DFT-PBEsol predicts that randomly placed Rh atoms on Cu sites in CuAl2 in I4/mcm (11.9 per 100 lattice sites, or 36% of the Cu sites) has a shortest distance from Rh to the nearest Rh of 2.55 Å, a shortest distance from Rh to the nearest Cu of 2.39 Å, a shortest distance from Rh to the nearest Al of 2.48 Å, a shortest distance from Cu to the nearest Cu of 2.29 Å, a shortest distance from Cu to the nearest Al of 2.50 Å and a shortest distance from Al to the nearest Al of 2.69 Å.